{"compound": "the aqueous equilibrium [In(H2O)6]³⁺ + C6H5N3 ⇌ [In(C6H5N3)(H2O)5]³⁺ + H2O", "system": "ligand, in any protonation state: benzotriazole", "method": "LC-ωPBE-D3(BJ)/SMD//B3LYP-D4 with no outer waters", "remark": "the same calculation in ωB97M-V/SMD missed its lab check; the method's mean absolute error on like measurements is 8.8 log units", "log10 of the complex formation constant at 25 °C": 1.6}
{"compound": "a-In–Ga–Zn–O with cation ratio In:Ga:Zn = 2:1:1", "system": "metal with a share of the trapped electrons at an O vacancy (charge 0)", "method": "LAK ΔSCF on r²SCAN geometries", "remark": "not checked against measurements; a learned potential made the glass; some sites may ionize in a larger cell", "avg. ΔBE(Ga 2p) (16 Ga sites, vs. mean Ga BE of the defect-free film) [eV]": -0.29, "Ga 2p CLS (min. of 16 Ga sites, site BE minus average Ga BE in the defect-free film) [eV]": -0.65, "highest Ga 2p core-level shift among 16 Ga sites, relative to the mean Ga 2p binding energy of the defect-free film [eV]": 0.04, "1σ spread of the Ga 2p core-level binding-energy shift over 16 sites where that atom is Ga [eV]": 0.20, "avg. ΔBE(Zn 2p) (5 Zn sites, vs. mean Zn BE of the defect-free film) [eV]": 0.19, "Zn 2p CLS (min. of 5 Zn sites, site BE minus average Zn BE in the defect-free film) [eV]": -0.23}
{"compound": "a-In–Ga–Zn–O with cation ratio In:Ga:Zn = 1:1:4", "system": "Ga atom (bonded to 4 O; 3.13 Å from the defect) at an O vacancy holding one H (charge -1; as H on metal; the missing O was bonded to 1 In, 1 Ga and 2 Zn; nearest metals Zn at 1.6 Å, In at 1.6 Å, Zn at 2.1 Å, Zn at 2.4 Å and Ga at 2.9 Å)", "method": "DFT (r2SCAN)", "remark": "not checked against measurements; a learned potential made the glass; it may ionize in a larger cell; metals trap two of the electrons, and in HSE06 such forms are almost never as stable as charge +1; without the cell's charged background, about 0.2 eV higher per unit of positive charge; with the core hole its sign may differ", "Ga 1s binding energy shift without final-state effects, relative to the Ga average in the defect-free film [eV]": 0.44, "initial-state Ga 1s core-level binding energy shift relative to the same atom in the defect-free structure [eV]": -0.03}
{"compound": "the aqueous equilibrium [AlF2(H2O)4]⁺ + F⁻ ⇌ [AlF3(H2O)3] + H2O", "method": "ωB97M-V/SMD//B3LYP-D4 with 12 explicit outer waters plus a DLPNO-CCSD(T) correction found without them", "remark": "the same calculation in ωB97M-V/SMD missed its lab check; the method's mean absolute error on like measurements is 2.3 log units", "log10 of the complex formation constant at 25 °C": 6.1}
{"compound": "pristine monoclinic ZrO2(-111)", "system": "Hf atom (in Cl3Hf; bonded to 3 Cl, and to 2 O of the surface) of the adsorbed product of the step HfCl4 → HfCl3* + Cl*, surface concentration Γ = 0.75 nm⁻²", "method": "r²SCAN ΔSCF on r²SCAN+rVV10 geometries", "remark": "not checked against measurements; the product may have lower forms; less sure for a transition metal in a compound", "hafnium 4f7/2 core-electron binding energy shift (ΔCEBE) from Hf bonded to 4 Cl in gaseous HfCl4 [eV]": -2.16, "Hf 4f7/2 XPS shift due to initial-state effects, relative to Hf with 4 bonded Cl neighbors in HfCl4 vapor [eV]": -0.92, "final-state component ΔE_final of the Hf 4f7/2 shift from Hf bonded to 4 Cl in HfCl4 gas [eV]": -1.24}
{"compound": "homogeneous gas-phase silylation step BCl3 + SiH4 → BCl2SiH3 + HCl", "method": "PW6B95-D3(BJ)//ωB97X-D3(BJ)", "remark": "not checked against measurements", "ΔrH(298 K) [kJ/mol]": 92.4}
{"compound": "single gas-phase pair of neutral Ar and Mo atoms", "system": "sign convention: + for a positive Mo end, state: lowest found", "method": "scalar-relativistic r²SCAN", "dipole moment function μ(R) at R = 2 Å [D]": -4.06, "dipole moment function μ(R) at R = 2.2 Å [D]": -3.49, "dipole moment function μ(R) at R = 2.4 Å [D]": -2.86, "dipole moment function μ(R) at R = 2.6 Å [D]": -2.25, "dipole moment function μ(R) at R = 2.8 Å [D]": -1.71, "dipole moment function μ(R) at R = 3 Å [D]": -1.26}
{"compound": "aqueous acid–base equilibrium [Zr(C3H2O4)(OH)2(H2O)3] ⇌ [Zr(C3H2O4)(OH)3(H2O)]⁻ + H⁺ + H2O", "system": "ligand, in any protonation state: malonate", "method": "ωB97M-V/C-PCM//B3LYP-D4 with no outer waters and a literature proton hydration energy", "remark": "the same calculation in ωB97M-V/SMD missed its lab check", "acid ionization constant (pK_a) at 25 °C": 0.0}
{"compound": "O vacancy in the vicinity of the a-InGa3Zn2O8/a-HfO2 interface", "system": "5.0 Å from interface 1 in a-InGa3Zn2O8, coordinated by 2 Ga and 1 Zn, EF at the a-InGa3Zn2O8 VBM, chemical potential referenced to O2 molecules", "method": "hybrid DFT (HSE06)", "remark": "one site in one model; includes a wider rearrangement of the stack; a lower structure may be missing; not checked against measurements", "ΔEf, charge state +2 [eV]": -3.41}
{"compound": "V_O with added F near the a-Al2O3/a-InGaZnO4 interface", "system": "6.6 Å into the a-InGaZnO4 from interface 2", "method": "HISS", "remark": "one site in one model; a lower structure may be missing; not checked against measurements", "reaction energy of passivation with F2 as the atomic reservoir, EF at midgap of amorphous InGaZnO4 (negative if exothermic) [eV]": -3.11, "reaction energy for passivating the defect with HF and liberating 1/2 H2, Fermi level at the middle of the amorphous InGaZnO4 band gap (exothermic negative) [eV]": -0.07}
{"compound": "gaseous ReF", "system": "name: rhenium monofluoride", "method": "binary-encounter-Bethe (BEB) theory on Hartree-Fock orbitals with an ωB97M-V threshold", "remark": "not checked against measurements; its ionization threshold is unsure; Hartree-Fock's electronic state may differ from DFT's; a ground state's spin is unsure", "total EI cross section (70 eV) [Å²]": 5.96, "total EI cross section (100 eV) [Å²]": 5.88, "total EI cross section (200 eV) [Å²]": 4.87, "total EI cross section (500 eV) [Å²]": 3.00, "total EI cross section (1000 eV) [Å²]": 1.86}
{"compound": "bare Cu(111)", "system": "reaction HfCl4 → HfCl3* + Cl* at a full inhibitor layer of pivalic acid (bound by tBuCOOH → C5H9O2* + ½ H2; 3.4 per nm²), less one molecule per cell,, 1.48 nm² cell", "method": "r²SCAN+rVV10", "remark": "the inhibitors move aside, over an unknown barrier", "Hf–Cl distance between the reacting atoms in the transition state [angstrom]": 3.59, "Hf–Cu distance between the reacting atoms in the transition state [angstrom]": 2.75, "Cl–Cu distance between the reacting atoms in the transition state [angstrom]": 3.31}
{"compound": "a-In–Ga–Zn–O with cation ratio In:Ga:Zn = 2:1:2", "system": "O atom (neighbours In at 2.08 Å (which has 5 O), In at 2.09 Å (5 O), In at 2.18 Å (6 O); 2.96 Å from the defect) at an O vacancy (charge +1; the missing O was bonded to 3 In and 1 Ga; nearest metals Ga at 1.8 Å, In at 2.4 Å, In at 2.4 Å, In at 2.5 Å and Ga at 3.6 Å)", "method": "DFT (r2SCAN)", "remark": "not checked against measurements; a learned potential made the glass; this form is never the stable one in HSE06", "isotropic component of the ¹⁷O hyperfine tensor [MHz]": -41.8, "smallest-magnitude principal value of the ¹⁷O hyperfine tensor [MHz]": -33.2, "principal value of A(¹⁷O) with the second-largest magnitude [MHz]": -33.7, "principal ¹⁷O HFCC (largest in magnitude) [MHz]": -58.4}
{"compound": "amorphous In-Ga-O with In:Ga = 3:1", "system": "O atom (neighbours In at 2.06 Å (which has 4 O), In at 2.09 Å (6 O), Ga at 2.18 Å (5 O), In at 2.22 Å (5 O)), defect-free, melt-quenched sample 2, broadened by 1 eV, energy scale aligned to the experimental peak of ZnO", "method": "LAK with a full core hole on r²SCAN geometries", "remark": "such values missed their lab check; a learned potential made the glass", "O K-edge absorption onset at a cross section of 0.25 Mb [eV]": 531.64, "normalized first moment of the O K-edge XAS spectrum over 528–548 eV [eV]": 538.30, "1st peak energy in O K-XANES (of 3 peaks) [eV]": 533.4, "O K-edge photoabsorption peak location (no. 2 of 3) [eV]": 537.2, "hν at O K-edge XAS peak 3 of 3 [eV]": 540.5}
{"compound": "alpha-As2Se3", "system": "Cl_Se, 4e site, 2-fold As coordination, ⟨d⟩ = 2.41 Å", "method": "G0W0 from r²SCAN + r²SCAN+rVV10 relaxation energies", "remark": "not converged with the cell's size; not checked against measurements", "acceptor level (0/-1) above Ev [eV]": 1.67}
{"compound": "non-crystalline SiOCN with 11 atom % H (represented by Si40O40N18C10H14)", "system": "reaction Si-O + H2 → Si-H + H-O of one molecule with one Si-O bond, at one 1.68 Å bond picked for a low transition state, with the attacked Si bonded to 2 O, 1 N and 1 C, and the leaving O to 2 Si at an angle of 153° to the bond, with the molecule beside it, before it reacts", "method": "r²SCAN+rVV10", "remark": "the glass is a bond-switching model", "d(Si–O) between the attacked and leaving atoms [angstrom]": 1.68, "Si–H attack distance (target atom to the attacking atom of the molecule) [angstrom]": 4.95, "H(attacking)–H(transferred) distance [angstrom]": 0.75, "separation between the departing oxygen and the hydrogen being transferred [angstrom]": 5.87}
{"compound": "bare Mo(110)", "system": "reaction WF5* → WF4* + F* (further dissociation; following WF6 → WF5* + F*; the grafted W is bonded to four Mo of the surface), 1.12 nm² cell", "method": "r²SCAN+rVV10", "qB(reacting Mo, TS) [e]": 0.03, "qB(reacting W, TS) [e]": 1.85, "qB(reacting F, TS) [e]": -0.71}
{"compound": "bare TiN(100) surface versus an amorphous SiO2 surface with 4.1 OH per nm²", "system": "initial uptake of MoOCl4 after the inhibitor bis(dimethylamino)dimethylsilane (100 Pa; a layer with a one-molecule gap in each cell wherever it stays), under 10 Pa of precursor", "method": "transition-state theory on rev-vdW-DF2//r²SCAN+rVV10 (no better than guessing on published processes)", "remark": "this method missed its lab check on sticking probabilities; first steps on ideal surfaces, not a film's selectivity; one patch of a glass that a learned potential made; the slab has a lower form; this approach missed its lab check on selectivity", "lg of the uptake rate on TiN(100) relative to that on SiO2, at 250 °C": 7.3}
{"compound": "surface reaction CCOH_ads → CCO_ads + H_ads on single-crystal Ru(10-15)", "method": "optB88-vdW//rev-vdW-DF2", "remark": "the same calculation in rev-vdW-DF2 missed its lab check", "barrier height from the adsorbed reactant to the transition state [eV]": 1.12}
{"compound": "subsurface boron occupying an interstitial position in Si-terminated TaSi2(10-12)", "system": "1.0 B atoms/nm², lowest-energy site 2.15–4.3 Å below the surface", "method": "BEEF-vdW on rescaled rev-vdW-DF2 geometries", "remark": "the same calculation in rev-vdW-DF2 missed its lab check on pure metals", "incorporation energy of B with μ_B = E(BH3) − 3/2 E(H2) (gas-phase molecules, negative when exothermic) [eV]": -0.13, "E_rel with respect to B_ads [eV]": 0.69}
{"compound": "F-adsorbed Si(100) (θ = 3.4 F/nm², clean starting surface: p(2×2), buckled dimers)", "system": "reaction 1/2 F2(g) → F(surface), cell area 1.18 nm²", "method": "HSE06//r²SCAN+rVV10", "remark": "r2SCAN+rVV10 missed its lab check on metals", "coverage-averaged reaction energy, 0 → this coverage [eV]": -4.78, "interval-averaged reaction energy (coverage from 1.7/nm² to the current coverage) [eV]": -4.79}
{"compound": "gas-phase dissociation IrCp(CO)(NH3)⁺ → Ir(CO)(NH3) + Cp⁺", "method": "ωB97M-V//ωB97X-D3(BJ)", "remark": "not checked against measurements", "0 K dissociation energy [eV]": 5.24}
{"compound": "gas-phase dissociation WF5(OtBu)⁺ → WF5 + OtBu⁺ (rearranged)", "method": "ωB97M-V//ωB97X-D3(BJ)", "remark": "not checked against measurements; the ion is at best metastable", "0 K dissociation energy [eV]": -0.63}
{"compound": "4H-SiC(000-1) with bilayer-height steps and H termination away from the reaction site", "system": "reaction H(g) + CH3* → CH2* + H2(g) (abstraction by a radical) at a surface Si atom at a step's edge, neighbouring Si atom carrying H, lateral cell area 2.62 nm²", "method": "transition-state theory on ωB97M-V//r²SCAN+rVV10 with a CCSD(T) cluster correction", "remark": "r2SCAN+rVV10 missed its lab check on barriers; a barrierless path may exist", "log10 of the reaction rate per free site in s⁻¹ from the gas at 1 Torr and 1100 °C": 4.1, "log10 of the reaction rate per free site in s⁻¹ from the gas at 1 Torr and 1350 °C": 4.3, "log10 of the reaction rate per free site in s⁻¹ from the gas at 1 Torr and 1600 °C": 4.5}